At the r2SCAN+rVV10 level, the band of the bend of OH bonded to Si (mixed with the Si-O stretch of OH bonded to Si; motion of the slab's own bonds; the 3rd highest in wavenumber of 3 such; one mode per cell) at the reacting site after the step O-H* + SiH3(NiPr2) → O-SiH3* + HNiPr2 on amorphous SiO2 slab bearing 4.1 OH per square nanometer of surface (1.5 nm² per periodic cell) (remark: one small patch, and a learned potential made the glass; the product may have lower forms; less sure, as it couples to atoms that were held) shows a relative contribution of the named vibration to the band of 52 %.
At the r2SCAN+rVV10 level, the band of the bend of SiH bonded to three Si (mixed with the symmetric Si-C stretch of CH3 bonded to Si; 3 modes per cell) at the reacting site after the step Si-H* + SiMe3Cl → Si-SiMe3* + HCl on Si(100)-(2×1), with one H on each dimer atom (1.2 nm² cell) (remark: the product may have lower forms) shows a relative contribution of the named vibration to the band of 67 %.